Computed values

## dissociation of adsorbed CF₂C(O)CCO into adsorbed CFC(O)CCO and F on Cu(111)
optB88-vdW//rev-vdW-DF2 results
remark: not checked against measurements
energy change of the surface reaction, each species adsorbed on its own: -0.17 eV

## bare Mo(110), reaction SiH3(NiPr2) → SiH3* + NiPr2* (SiH3(NiPr2) = (diisopropylamino)silane), 1.12 nm² cell
RPBE//r2SCAN+rVV10 results
remark: not checked against measurements
adsorbed-product state energy with respect to the isolated reactants: -0.89 eV